First-principles data

hybrid DFT (HSE06) gives the (010) surface of Pt5Al (Cmmm) (17.5 Å film) (remark: doubtful: it includes the strain energy of another functional's geometry) a γ_surf of 1.82 J/m^2.

rMS-RPBEl gives MnP-type PdSi a density of states within about 0.4 eV of the Fermi energy of 0.268 states/eV per atom.

MACE-MPA-0 (machine-learned potential) predicts that Mg₄La₃ (No. 139) has a VRH shear modulus G of 15.79 GPa, a Young's modulus (Voigt–Reuss–Hill average) of 40.20 GPa, an elastic tensor component C11 of 44.57 GPa, an elastic tensor component C12 of 17.94 GPa, an elastic tensor component C13 of 25.96 GPa and an elastic tensor component C33 of 36.84 GPa.

HLE17 predicts that the Ge_O defect (site 1 of 3) in Ta₂O₅ (No. 59) (10% Ge substitution) (remark: doubtful: the moment doesn't fit the electron count, so bands are partly filled on this k-mesh) has a net spin magnetisation per cell of 0.857 Bohr magnetons and a largest on-site spin moment of 0.263 Bohr magnetons.

DFT-PBEsol gives the N_As⁰ defect in ordered In₁.₅Ga₀.₅NAs (No. 38) (32-atom supercell) a density of states within about 0.4 eV of the Fermi energy of 0.165 states/eV per atom.

MACE-MPA-0 (machine-learned potential) gives the Br_S defect (site 1 of 5) in ordered Pb₂SnS₂.₅Se₀.₅ (No. 6) (site fraction 1/20) (remark: doubtful: it includes the strain energy of another functional's geometry) an energy of substitution of -0.14 eV.

v2-sregTM gives the Zn_Fe defect in FeB (No. 63) (site fraction 1/12) a density of states within about 0.4 eV of the Fermi energy of 0.570 states/eV per atom, a spin polarization near the Fermi level of -36.00 %, a net spin magnetisation per cell of 10.04 Bohr magnetons and a largest on-site spin moment of 1.192 Bohr magnetons.

DFT (r2SCAN) predicts that the Sb_S defect (site 1 of 3) in enargite-type Cu₃PS₄ (site fraction 1/16) has an energy of substitution of 2.18 eV.